r2SCAN ΔSCF run on a-InGaZnO (In:Ga:Zn = 2:3:1), Ga atom (neighbours O at 1.81, 1.83, 1.83 and 1.84 Å; nearest metal In at 2.94 Å; 3.94 Å from the defect) at an O vacancy (charge +2; the missing O was bonded to 1 In and 2 Ga; nearest metals Ga at 2.2 Å, In at 2.2 Å, Ga at 2.8 Å, Zn at 3.0 Å and In at 3.1 Å) (remark: not checked against measurements; a learned potential made the glass; without the cell's charged background, about 0.2 eV higher per unit of positive charge) finished: core-level Ga 2p binding-energy shift (relative to its element's mean in the defect-free film) = -0.21 eV